First-principles data

1. GeSeTe3Zr (Cmc21): r2SCAN+rVV10 Zr-site Vzz -3.34 ×10²¹ V/m², quadrupole asymmetry parameter for zirconium 0.07, absolute value of eQV_zz/h at the zirconium nucleus 14.2 MHz, max. NQR freq. (Zr) 4.26 MHz, Ge-site Vzz -11.9 ×10²¹ V/m², quadrupole asymmetry parameter for germanium 0.11
2. Cl6HfLiNa (P-31c): r2SCAN+rVV10 Na-site Vzz -0.071 ×10²¹ V/m², quadrupole asymmetry parameter for sodium 0.00, absolute value of eQV_zz/h at the sodium nucleus 0.178 MHz, max. NQR freq. (Na) 0.089 MHz, Li-site Vzz -0.007 ×10²¹ V/m², quadrupole asymmetry parameter for lithium 0.00
3. Ba2LaZn6 (P6/mmm): r2SCAN meta-GGA Ba-site Vzz -1.47 ×10²¹ V/m², quadrupole asymmetry parameter for barium 0.00, absolute value of eQV_zz/h at the barium nucleus 8.38 MHz, max. NQR freq. (Ba) 4.19 MHz, La-site Vzz -10.7 ×10²¹ V/m², quadrupole asymmetry parameter for lanthanum 0.00
4. Ge4La3Pd2Rh2 (Immm): r2SCAN meta-GGA Rh-site Vzz -0.58 ×10²¹ V/m², quadrupole asymmetry parameter for rhodium 0.04, Pd-site Vzz 18.2 ×10²¹ V/m², quadrupole asymmetry parameter for palladium 0.24, absolute value of eQV_zz/h at the palladium nucleus 291 MHz, max. NQR freq. (Pd) 86.2 MHz
5. SrCa2PuTe4 (P2/m): r2SCAN+rVV10 Sr-site Vzz -0.34 ×10²¹ V/m², quadrupole asymmetry parameter for strontium 0.02, absolute value of eQV_zz/h at the strontium nucleus 2.48 MHz, max. NQR freq. (Sr) 0.413 MHz
6. SrCoCuGe2 (I-4m2): r2SCAN meta-GGA Ge-site Vzz 10.1 ×10²¹ V/m², quadrupole asymmetry parameter for germanium 0.23, absolute value of eQV_zz/h at the germanium nucleus 47.8 MHz, max. NQR freq. (Ge) 7.93 MHz
7. usovite-type Ba2CaCoF14V2: r2SCAN+U Ba-site Vzz 4.72 ×10²¹ V/m², quadrupole asymmetry parameter for barium 0.61, absolute value of eQV_zz/h at the barium nucleus 26.9 MHz, max. NQR freq. (Ba) 14.3 MHz, Ca-site Vzz -3.22 ×10²¹ V/m², quadrupole asymmetry parameter for calcium 0.84
8. TlCrHfSe4 (P2/m): r2SCAN+rVV10 Hf-site Vzz 3.16 ×10²¹ V/m², quadrupole asymmetry parameter for hafnium 0.26, absolute value of eQV_zz/h at the hafnium nucleus 258 MHz, max. NQR freq. (Hf) 54.8 MHz
9. AlB2Co5Ti2 (P4/mbm): r2SCAN meta-GGA Ti-site Vzz 1.78 ×10²¹ V/m², quadrupole asymmetry parameter for titanium 0.42, absolute value of eQV_zz/h at the titanium nucleus 10.6 MHz, max. NQR freq. (Ti) 2.23 MHz, Al-site Vzz 0.53 ×10²¹ V/m², quadrupole asymmetry parameter for aluminum 0.00
10. CdNa2Sn (P63/mmc): r2SCAN meta-GGA Sn-site Vzz -3.67 ×10²¹ V/m², quadrupole asymmetry parameter for tin 0.00
11. Na6CuF8 (I4/mmm): r2SCAN+U Cu-site Vzz 29.9 ×10²¹ V/m², quadrupole asymmetry parameter for copper 0.00, absolute value of eQV_zz/h at the copper nucleus 159 MHz, max. NQR freq. (Cu) 79.5 MHz
12. FeMnO5Y (Pbam): r2SCAN+U Y-site Vzz 4.77 ×10²¹ V/m², quadrupole asymmetry parameter for yttrium 0.98, Mn-site Vzz -3.14 ×10²¹ V/m², quadrupole asymmetry parameter for manganese 0.88, absolute value of eQV_zz/h at the manganese nucleus 25.1 MHz, max. NQR freq. (Mn) 6.77 MHz
13. Ba2F7In (P21/c): r2SCAN meta-GGA In-site Vzz -3.16 ×10²¹ V/m², quadrupole asymmetry parameter for indium 0.89, absolute value of eQV_zz/h at the indium nucleus 59.1 MHz, max. NQR freq. (In) 9.19 MHz
14. Al8Hf3Nb (R3m): r2SCAN meta-GGA Nb-site Vzz 0.24 ×10²¹ V/m², quadrupole asymmetry parameter for niobium 0.00, absolute value of eQV_zz/h at the niobium nucleus 1.86 MHz, max. NQR freq. (Nb) 0.310 MHz
15. AlRuY4 (C2/c): r2SCAN meta-GGA Ru-site Vzz 11.2 ×10²¹ V/m², quadrupole asymmetry parameter for ruthenium 0.98, absolute value of eQV_zz/h at the ruthenium nucleus 125 MHz, max. NQR freq. (Ru) 33.1 MHz, Al-site Vzz 1.93 ×10²¹ V/m², quadrupole asymmetry parameter for aluminum 0.51
16. Cs2AgLaBr6 (Fm-3m): r2SCAN+rVV10 Cs-site Vzz 0.00 ×10²¹ V/m², Ag-site Vzz 0.00 ×10²¹ V/m², La-site Vzz 0.00 ×10²¹ V/m², Br-site Vzz 9.20 ×10²¹ V/m², quadrupole asymmetry parameter for bromine 0.00, absolute value of eQV_zz/h at the bromine nucleus 68.6 MHz